r2SCAN+rVV10 gives cubic RbF (100)/tetragonal SnO2 (100) an interface separation energy of 0.199 J m⁻², a minimum atom–atom distance between film and substrate of 2.99 Å and an interface dipole potential step ΔV of -0.530 eV.